compound; symmetry; case; theory; remark; result
Ga₁₁NaS₁₈; P1; -; HSE06; -; "calculated width of the largest electronic gap close to EF 2.798 eV; calculated energy gap between occupied and unoccupied states 2.798 eV"
Pd₈SSi₂; P1̄; neutral Pd vacancy defect (13-fold site), 33-atom supercell; BLYP; -; N(E) within ~0.4 eV of EF 0.402 states/eV per atom
A15 Mo3Si; Pm-3n; Rh substituting for Si, 1 in 8; r²SCAN+D3(BJ); -; N(E) within ~0.4 eV of EF 0.497 states/eV per atom
hexagonal H₃O₃Y; P6₃/m; substitutional Sr on the Y site, 1 out of 4; vdW-DF-cx; doubtful: the moment doesn't fit the electron count, so bands are partly filled on this k-mesh; "total magnetization of the cell 0.708 μB; highest spin moment of any atom 0.067 μB"
InGa3Al4Sb4As4; P1; -; r2SCAN; -; formation enthalpy -0.34 eV per atom
K₂S₃Se₅Sn₄; P1; -; LC-ωPBE; -; calculated E_gap 7.01 eV
Cu₄Pd₈ScY₃; Immm; -; PBEsol; -; calculated E_gap 0.00 eV
wurtzite MgTe; -; substitutional Fe on the Mg site, 1 out of 24; r2SCAN; -; "total magnetization of the cell 4 μB; highest spin moment of any atom 3.508 μB"
Nb₃Sb₂Te₅; I4̄3m; substitutional Sn on the Sb site, 1 out of 8; r2SCAN; -; "lattice parameter a 9.897 angstrom; average nearest-neighbor distance at the 7-coordinate dopant site 3.086 angstrom; relative change in volume per atom 0.064 %"
AgAl₃Ge₂La₃; P31m; neutral Ge vacancy defect, supercell size: 27 atoms, reference: pure elements; LDA; doubtful: it includes the strain energy of another functional's geometry; E_f 2.03 eV
HgZnSeTe; P1; neutral Se vacancy (next to 2 Hg and 2 Zn), 32-atom cell, from the pure elements; HSE06; doubtful: it includes the strain energy of another functional's geometry; E_f 2.29 eV
AsIrZr; P31m; neutral As-on-Ir antisite, 27-atom supercell; r²SCAN+rVV10; -; N(E) within ~0.4 eV of EF 0.442 states/eV per atom
CoCu₄S₇Sn₂; C2; -; PBEsol; not the ground state; "transverse sound velocity vt of the polycrystalline aggregate 2.463 km/s; Debye temperature from elastic constants 308.4 K"
Pt₄Se₇TaTe₃; P3m1; substitutional P on the Se site (site 5 of 7), 1 out of 21; BEEF-vdW; -; N(E) within ~0.4 eV of EF 0.359 states/eV per atom
As₄Ga₄SZn; R3m; -; r²SCAN+D3(BJ)-ATM; -; electron band mass 0.08 mₑ
Ir₂Nb; I4₁/amd; -; r2SCAN; -; formation enthalpy -0.65 eV per atom
ScZn₂; P6₃/mmc; neutral Zn vacancy defect (12-fold site), Zn-rich limit, 36-atom supercell; PBEsol; -; E_f 1.61 eV
BrKO₃; R3m; (112̄0) face, 5.9 Å slab; r2SCAN; -; electron affinity 2.00 eV
MoPt₄W; Pmmn; -; PBEsol; -; formation enthalpy -0.39 eV per atom
B₄Ta₃; Immm; substitutional Nb on the Ta site (12-fold site), 1 out of 15; r2SCAN; -; N(E) within ~0.4 eV of EF 0.261 states/eV per atom
Hf₃InZn₂; P4/mmm; (101) face, 11.7 Å slab; r2SCAN; -; work function Φ 4.03 eV
C₂MnRuY; I4̄m2; substitutional Fe on the Ru site, 1 out of 5; PBEsol+DMFT; -; "largest long-lived d-shell local moment in the paramagnetic state 0.709 μB; largest instantaneous d-shell magnetic moment 1.998 μB"
Ag₆AlMg₅; C2/m; substitutional Mn on the Mg site (site 3 of 3), 1 out of 10; HSE06; doubtful: it includes the strain energy of another functional's geometry; substitutional energy 0.46 eV
Cr₃Ir; Pm3̄n; -; LDA; -; N(E) within ~0.4 eV of EF 1.396 states/eV per atom